First-principles data

tetragonal Sc$_4$AlGe$_7$ [I-4m2, No. 119] | r2SCAN | average net Bader charge per Sc atom 1.49 e | average net Bader charge per Al atom 0.69 e | average net Bader charge per Ge atom -0.95 e